Computed values

According to r2SCAN+rVV10, hexagonal ErHTe [#187] has a shear modulus of 61 GPa and an E of 147 GPa.
At the r2SCAN+rVV10 level, tetragonal Sr2EuPbO [#123] shows a shear modulus of 40.7 GPa and an E of 96 GPa.
At the DFT (r2SCAN) level, tetragonal Gd2CdSb4 [#115] shows a shear modulus of 32 GPa and an E of 82 GPa.
According to DFT (PBE), TiBeC [P4/nmm] has a shear modulus of 184 GPa and an E of 432 GPa.
At the DFT (PBE) level, orthorhombic Sc3ReC4 [#71] shows a shear modulus of 128 GPa and an E of 315 GPa.
At the DFT (r2SCAN) level, rhombohedral GdHfTa3C5 [#160] shows a shear modulus of 197.9 GPa and an E of 476 GPa.
At the DFT (r2SCAN) level, TiFeBC [Cmcm] shows a shear modulus of 176 GPa and an E of 417 GPa.
At the DFT (r2SCAN) level, tetragonal CaBe(CO3)2 [#122] shows a shear modulus of 42 GPa and an E of 109 GPa.
At the DFT (PBE) level, monoclinic AlAsO4 (aluminum orthoarsenate) [#14] shows a shear modulus of 137 GPa and an E of 333 GPa.
According to DFT (r2SCAN), triclinic Pd4BiSb12 [#1] has a shear modulus of 23 GPa and an E of 62 GPa.
At the DFT (r2SCAN) level, ScW2Re3B4 [Pmmm] shows a shear modulus of 158 GPa and an E of 408 GPa.
According to DFT (r2SCAN), tetragonal BaSrRh4Ge4 [#123] (non-spin-polarized) has a shear modulus of 50 GPa and an E of 123 GPa.
At the DFT (PBE) level, DyPtCuGe2 [P4/nmm] shows a shear modulus of 35.7 GPa and an E of 97 GPa.
According to DFT (r2SCAN), Ba2ZrB4O10 [C2] has a shear modulus of 112 GPa and an E of 272 GPa.
At the DFT (r2SCAN) level, trigonal V2CH [#164] shows a shear modulus of 175 GPa and an E of 423 GPa.
At the r2SCAN+rVV10 level, Tl3PbF5 [P4/nmm] shows a shear modulus of 12 GPa and an E of 32 GPa.